DFT results

Q: What does DFT (PBE) give for the NbWCr2N2(100) surface (P4/nmm) (6.0 Å thick film) (remark: doubtful)?
A: The γ_surf is 2.79 J/m².